DFT results

- barium palladium arsenide BaPdAs in P-6m2, no. 187: r2SCAN density 6.73 g/cc, signed distance to the hull of all other phases (positive above) -43 meV/atom, E_coh per atom 4.07 eV/atom, DOS at E_F 0.48 per eV per atom
- Cs5Bi2 intermetallic in R-3m, no. 166: r2SCAN density 4.52 g/cc, signed distance to the hull of all other phases (positive above) 2 meV/atom, E_coh per atom 1.65 eV/atom